DFT results

Compound	Symmetry	System	Method	Result
Hf₄VC₅ (hafnium vanadium carbide)	I4/mmm, No. 139	-	PBEsol	formation energy -0.8 eV/atom
SnHg₃S₄ (tin mercury sulfide)	I4̄2m, No. 121	-	HSEsol	calculated band gap 1.2 eV
Pt3Al	Pm-3m	(311) surface, 7.0 Å film	HSE06	calculated band gap 0.0 eV
Y4Sc3GaC4O4	Pm	-	SevenNet-0 (machine-learned potential)	bulk modulus 127 GPa
Ba2Pt2InPbGe4	P4mm	-	HSE06	volume 24 Å³/atom
intermetallic Ti₂CrIr	Fm3̄m, No. 225	Cr-site vanadium, 25% V-doped	r2SCAN	density of states within about 0.4 eV of the Fermi level 0.646 states/eV per atom; spin polarisation near the Fermi level -74.33 %; net spin moment of the cell 4.546 μB; largest spin moment on one atom 1.998 μB
Hf₂ZrSn₂S₁₀ (hafnium zirconium tin sulfide)	Cm, No. 8	2D form, 1-layer	r2SCAN+rVV10	hole mass (harmonic mean over directions) 0.393 m_e
ordered TaMo₀.₅W₀.₅Se₄	Pm, No. 6	-	rev-vdW-DF2	density of states within about 0.4 eV of the Fermi level 0.390 states/eV per atom